First-principles data

Calculations on Na₂ZnS₂ (sodium zinc sulfide) in Ibam, no. 72 with r²SCAN+rVV10 yield a magnetic moment per atom of 0.00 Bohr magnetons per atom.

With r²SCAN+rVV10, we obtain for AgPO₃ (silver metaphosphate) in P2₁/c, no. 14 a magnetic moment per atom of 0.00 Bohr magnetons per atom.

Calculations on Tl₂Se₃ (thallium(III) selenide) in C2/c, no. 15 with r²SCAN+rVV10 yield a magnetic moment per atom of 0.00 Bohr magnetons per atom.

Calculations on the Cd-Tl-In compound CdTl₂In in Fm-3m, no. 225 with DFT-r2SCAN yield a magnetic moment per atom of 0.00 Bohr magnetons per atom.

Calculations on B2OS2 in C2/c with r²SCAN+rVV10 yield a magnetic moment per atom of 0.00 Bohr magnetons per atom.

Calculations on CsLaNb2O7 in Pmc21 with DFT-r2SCAN yield a magnetic moment per atom of 0.00 Bohr magnetons per atom.

Calculations on ScAl₃B₈ (scandium aluminum boride) in P6/mmm, no. 191 with DFT-r2SCAN yield a magnetic moment per atom of 0.00 Bohr magnetons per atom.

With DFT-r2SCAN, we obtain for the Lu-Ru-Zn compound Lu₂RuZn in Fm-3m, no. 225 a magnetic moment per atom of 0.00 Bohr magnetons per atom.